Computed values

At the AM05 level, Ni2CoSn (space group F-43m) (remark: doubtful: it includes the strain energy of another functional's geometry) shows a formation energy of -0.01 eV per atom.
According to PBEsol, Ba3CaTi4O10 (space group #139) has a formation energy of -2.95 eV per atom.
According to HSE06, Al2Cu (space group #139) has a formation energy of -0.09 eV per atom. When Al2Cu (I4/mcm) is measured, the formation enthalpy is -9.75 kcal/mol, or -0.141 eV/atom (298 K).
At the MACE-MPA-0 (machine-learned potential) level, GaAlN2 (space group #8) shows a formation energy of -1.00 eV per atom.
According to PET-MAD-S 1.6 (machine-learned potential), YLuN2 (space group P-3m1) has a formation energy of -2.06 eV per atom.
According to MS-PBEl, Mg2Cd5STe6 (space group #8) (remark: doubtful: it includes the strain energy of another functional's geometry) has a formation energy of -0.61 eV per atom.
At the HSE06 level, In2SbAsS6Se2 (space group P1) shows a formation energy of -0.28 eV per atom.
According to HSE06, CsMnBr3 (space group #221) has a formation energy of -1.63 eV per atom.